{"compound": "Te4 W3", "space_group": "P6₃/m", "system": "constrained to the Nb₃Te₄ lattice", "method": "HSE06", "average DOS within approximately ±0.4 eV of the Fermi level [states/eV per atom]": 0.547}